SnGe3Si10 (space group R3m), In-for-Si substitution (site 7 of 10), 1 in 30; PET-OMAD-S (machine-learned potential); energy of substitution: 0.86 eV